Computed values

r2SCAN+rVV10 run on Na4YNp3Se8 (space group R-3m) finished: basal-plane hole effective mass = 0.89 m0, hole effective mass along c = 28 m0
r2SCAN+rVV10 run on tetragonal Cl4Cs2Pb (space group I4/mmm) finished: basal-plane hole effective mass = 0.24 m0
r2SCAN+rVV10 run on Pb9(ClO4)2F16 (space group R-3) finished: basal-plane hole effective mass = 16 m0
r2SCAN+U run on monoclinic MoO7P2 (space group P2_1/c) finished: hole effective mass along the b axis = 36 m0
DFT (r2SCAN) run on orthorhombic AsClO2Pb (space group P2_12_12_1) finished: hole effective mass along c = 3.9 m0, hole effective mass along a = 6.3 m0, hole effective mass along the b axis = 7.8 m0
r2SCAN+rVV10 run on monoclinic I4NaPa (space group C2/m) finished: hole effective mass along the b axis = 1.7 m0
DFT (r2SCAN) run on tetragonal BPSe4 (space group I-4) finished: basal-plane hole effective mass = 0.71 m0, hole effective mass along c = 0.34 m0
r2SCAN+rVV10 run on C10H9NO6Zn (space group P-1) finished: hole effective mass at 2° from [1−11] = 9.0 m0, hole effective mass at 14° from [111] = 27 m0
DFT (r2SCAN) run on orthorhombic N7Pa3Pu (space group Cmcm) finished: hole effective mass along the b axis = 2.8 m0, hole effective mass along c = 3.8 m0, hole effective mass along a = 5.5 m0
r2SCAN+rVV10 run on triclinic C9H10ClCuNO3P (space group P-1) finished: hole effective mass at 11° from [1−1−1] = 11 m0, hole mass 26° off the bc-plane normal = 16 m0, effective mass of holes at 20° to the b-axis = 26 m0
DFT (r2SCAN) run on tetragonal BiO6PtSc (space group P4_2nm) finished: basal-plane hole effective mass = 2.1 m0
r2SCAN+U run on monoclinic F10Hg4Ni (space group C2/m) finished: hole effective mass along the b axis = 4.9 m0, hole effective mass along a = 7.7 m0
r2SCAN+rVV10 run on C7H15N3O5 (space group P21) finished: hole effective mass along the b axis = 13 m0, effective hole mass along a direction 2° from the a axis = 42 m0
r2SCAN+rVV10 run on monoclinic Ag3F8Os (space group P2) finished: effective mass of holes at 11° to the ab-plane normal = 0.81 m0, effective hole mass along a direction 11° from the a axis = 0.94 m0
r2SCAN+U run on LiMoP2O7 (space group P21) finished: effective hole mass along a direction 8° from the a axis = 7.2 m0, hole effective mass along the b axis = 14 m0, effective mass of holes at 8° to the ab-plane normal = 25 m0
r2SCAN+rVV10 run on rhombohedral CrC3N3H6S6 (space group R-3) finished: basal-plane hole effective mass = 2.9 m0, hole effective mass along c = 7.0 m0
r2SCAN+U run on Mo2O2(PO4)(P2O7) (space group P21/c) finished: hole effective mass along c = 1.6 m0
DFT (r2SCAN) run on SmPN3 (space group C2/c) finished: hole effective mass mh* at 9° from [001] = 0.86 m0, hole mass 9° off the bc-plane normal = 1.4 m0, hole effective mass along the b axis = 4.1 m0
r2SCAN+rVV10 run on monoclinic BaCsNbSe4 (space group P2_1/m) finished: hole effective mass along the b axis = 0.52 m0, hole effective mass along a = 2.4 m0, out-of-plane hole effective mass (⊥ ab) = 46 m0
r2SCAN+U+rVV10 run on Cs2PbMnBr6 (space group P-3m1) finished: basal-plane hole effective mass = 2.1 m0, hole effective mass along c = 2.9 m0
DFT (r2SCAN) run on tetragonal Li14MgSi4 (space group I-42d) finished: basal-plane hole effective mass = 0.95 m0, hole effective mass along c = 1.1 m0
r2SCAN+rVV10 run on monoclinic Bi2Rb3SmTe6 (space group C2/m) finished: hole effective mass along a = 0.81 m0, hole effective mass along the b axis = 0.82 m0, out-of-plane hole effective mass (⊥ ab) = 16 m0
r2SCAN+U run on monoclinic O8Se2Ti3Y3 (space group P2_1/m) finished: hole effective mass along a = 5.1 m0
DFT (r2SCAN) run on (H3O)BePO4 (space group Pna21) finished: hole effective mass along a = 2.1 m0, hole effective mass along the b axis = 6.6 m0, hole effective mass along c = 10 m0
r2SCAN+rVV10 run on triclinic C5H10N10O2 (space group P-1) finished: hole effective mass at 27° from [111] = 8.7 m0, hole effective mass at 5° from [1−1−1] = 21 m0, hole effective mass at 16° from [01−1] = 25 m0
DFT (r2SCAN) run on trigonal K3Mo2O8Rb (space group P-3m1) finished: basal-plane hole effective mass = 6.7 m0, hole effective mass along c = 46 m0
r2SCAN+rVV10 run on Ba9As4S15 (space group R3m) finished: basal-plane hole effective mass = 3.5 m0, hole effective mass along c = 2.9 m0
r2SCAN+rVV10 run on orthorhombic PPbSe4Tl (space group Pna2_1) finished: hole effective mass along the b axis = 0.64 m0, hole effective mass along a = 0.67 m0, hole effective mass along c = 1.6 m0
DFT (r2SCAN) run on tetragonal AgCu2F8Tl (space group I422) finished: basal-plane hole effective mass = 49 m0, hole effective mass along c = 48 m0
r2SCAN+rVV10 run on C16H8I2N2O2 (space group P21/c) finished: hole effective mass along the b axis = 2.6 m0, hole effective mass at 9° from [10−1] = 17 m0
r2SCAN+rVV10 run on orthorhombic AgCs2I5 (space group Fmmm) finished: hole effective mass along the b axis = 0.11 m0, hole effective mass along c = 0.73 m0, hole effective mass along a = 46 m0
r2SCAN+rVV10 run on orthorhombic AsCs2LiS4 (space group Fddd) finished: hole effective mass along a = 1.7 m0, hole effective mass along the b axis = 2.2 m0, hole effective mass along c = 6.1 m0